{"formula": "(101) surface of α-cristobalite SiO₂ with 4.9 Q³ silanols/nm²", "case": "band of the Si-O stretch of OH bonded to Si (3 modes per cell) at the reacting site after the step O-HfCl3* + N2H4 → O-HfCl2(NHNH2)* + HCl (earlier: HfCl4 binds at O-H and loses Cl as HCl), lateral cell size 1.6 nm²", "xc": "PBEsol", "remark": "not checked against measurements; another conformer than in r2SCAN+rVV10; the product may have lower forms", "infrared intensity per cell for polarization perpendicular to the surface [km/mol]": 85}
{"formula": "Ge(100)-(2×1), with one SH and one H on each dimer, and every SH on the same side of the row", "case": "band of the bend of SH bonded to Ge (2 modes per cell) at the reacting site after the step S-H* + Hf(NMe2)4 → S-Hf(NMe2)3* + HNMe2, 1.3 nm² cell", "xc": "PBEsol", "remark": "not checked against measurements; the product may have lower forms", "infrared intensity per cell for polarization perpendicular to the surface [km/mol]": 0.1}
{"formula": "amorphous InGaZnO4 with 6.9 OH per nm²", "case": "band of the symmetric In-O stretch of OH bonded to In and Zr (mixed with the Zr-O stretch of OH bonded to In and Zr; antisymmetric Zn-O stretch of O bonded to two Zn and Zr; one mode per cell) at the reacting site after the step O-ZrCl3* + H2O → O-ZrCl2(OH)* + HCl (earlier: ZrCl4 binds at O-H and loses Cl as HCl), 1.2 nm² cell", "xc": "PBEsol", "remark": "not checked against measurements; one small patch, and a learned potential made the glass; other bonds also changed, which the equation doesn't show; the product may have lower forms; less sure, as it couples to atoms that were held", "infrared intensity per cell for polarization perpendicular to the surface [km/mol]": 7.7}
{"formula": "adsorbate-free Ru(0001)", "case": "band of the antisymmetric C-H stretch of CH3 bonded to Si (2 modes per cell) at the reacting site after the step SiHMe3 → SiMe3* + H*, lateral cell size 1.0 nm²", "xc": "PBEsol", "remark": "not checked against measurements; the product may have lower forms", "infrared intensity per cell for polarization perpendicular to the surface [km/mol]": 1.7}
{"formula": "adsorbate-free Ir(111)", "case": "band of the scissor of CH2 bonded to C and Ir (mixed with the C-C stretch of CH2 bonded to C and Ir; one mode per cell) at the reacting site after the step Pt(MeCp)Me3 → C9H15Pt* + H* (Pt(MeCp)Me3 dissociates at a C-H bond of the ring's methyl), lateral cell size 1.0 nm²", "xc": "rev-vdW-DF2", "remark": "not checked against measurements; the product may have lower forms", "infrared intensity per cell for polarization perpendicular to the surface [km/mol]": 0.1}
{"formula": "hydroxylated monoclinic HfO₂(1̄11) slab carrying 2.3 bridging and 2.3 terminal OH groups per square nanometer", "case": "band of the bend of OH bonded to three Hf (mixed with the antisymmetric Mo-O stretch of O bonded to Hf and Mo; motion of the slab's own bonds; the lower in wavenumber of 2 such; one mode per cell) at the reacting site after the step O-H* + O-MoO2Cl* → (O)2MoO2* + HCl (earlier: MoO2Cl2 binds at O-H and loses Cl as HCl), lateral cell size 1.3 nm²", "xc": "PBEsol", "remark": "not checked against measurements; other bonds also changed, which the equation doesn't show; the product may have lower forms; less sure, as it couples to atoms that were held", "infrared intensity per cell for polarization perpendicular to the surface [km/mol]": 0.7}
{"formula": "adsorbate-free Mo(110)", "case": "band of the Si-H stretch of SiH bonded to three Mo (one mode per cell) at the reacting site before the step SiH3* → SiH2* + H* (earlier: SiH4 dissociates at its bond to H), lateral cell size 1.1 nm²", "xc": "rev-vdW-DF2", "remark": "not checked against measurements", "infrared intensity per cell for polarization perpendicular to the surface [km/mol]": 35}
{"formula": "Si(110) slab with H atoms on the remaining surface sites", "case": "band of the Si-H stretch of SiH bonded to Ge and two Si (one mode per cell) at the reacting site after the step GeH4(g) → GeH3* + H* (at two bonded surface atoms (bare Ge and bare Ge)), lateral cell size 1.3 nm²", "xc": "r2SCAN+rVV10", "remark": "not checked against measurements; the product may have lower forms", "infrared intensity per cell for polarization perpendicular to the surface [km/mol]": 9.1}
{"formula": "hydroxylated alpha-Al₂O₃ (11̄02) carrying 4.1 × 10¹⁴ terminal and 4.1 × 10¹⁴ bridging OH per cm²", "case": "band of the bend of OH bonded to three Al (the 2nd highest in wavenumber of 4 such; one mode per cell) at the reacting site after the step O-H* + SiMe3(NMe2) → O-SiMe3* + HNMe2, lateral cell size 1.2 nm²", "xc": "r2SCAN+rVV10", "remark": "not checked against measurements; the product may have lower forms", "infrared intensity per cell for polarization perpendicular to the surface [km/mol]": 0.7}
{"formula": "AlN(101̄0) slab with a single H adsorbed on every top-layer N and a single NH₂ on every top-layer Al", "case": "band of the bend of NH bonded to Al and Hf (mixed with the antisymmetric Al-N stretch of NH bonded to three Al; the lower in wavenumber of 2 such; one mode per cell) at the reacting site before the step N-H* + N-Hf(NH2)3* → (N)2Hf(NH2)2* + NH3 (earlier: HfCl4 binds at N-H and loses Cl as HCl, then NH3 replaces the grafted group's Cl with NH2, releasing HCl (three times)), lateral cell size 0.9 nm²", "xc": "rev-vdW-DF2", "remark": "not checked against measurements; less sure, as it couples to atoms that were held", "infrared intensity per cell for polarization perpendicular to the surface [km/mol]": 1.5}
{"formula": "β-Si3N4(0001) with 6.0 NH2 and 6.0 NH per nm²", "case": "band of the umbrella of CH3 bonded to C (one mode per cell) at the reacting site after the step N-H* + Ru(EtCp)(dmpd) → N-Ru(EtCp)* + Hdmpd (dmpd = 2,4-dimethylpentadienyl), 1.5 nm² cell", "xc": "PBEsol", "remark": "not checked against measurements; the product may have lower forms", "infrared intensity per cell for polarization perpendicular to the surface [km/mol]": 1.1}
{"formula": "hydroxylated bixbyite Y₂O₃(111) surface with 3.1 bridging OH/nm²", "case": "band of the Si-O stretch of O bonded to Si and two Y (one mode per cell) at the reacting site after the step O-H* + SiMe3(NMe2) → O-SiMe3* + HNMe2, lateral cell size 1.9 nm²", "xc": "r2SCAN+rVV10", "remark": "not checked against measurements; the product may have lower forms", "infrared intensity per cell for polarization perpendicular to the surface [km/mol]": 160}